Compound	Symmetry	System	Theory	Result
Pt3ZnO6	Cmmm	+1.5% uniaxial strain along [100]	HSE06@PBE	theoretical band gap 1.2 eV
intermetallic CuAl4	No. 68	-	PBE	density of states within about 0.2 eV of the Fermi level 0.330 states/eV per atom
SbGaSeTe2	No. 160	-	LDA	density of states within about 0.2 eV of the Fermi level 0.180 states/eV per atom
tetragonal rutile VO2	-	(001)-plane biaxial strain: +2.4%	revTPSS	density of states within about 0.2 eV of the Fermi level 0.513 states/eV per atom; spin polarisation near the Fermi level 99.24 %; largest spin moment on one atom 1.074 μB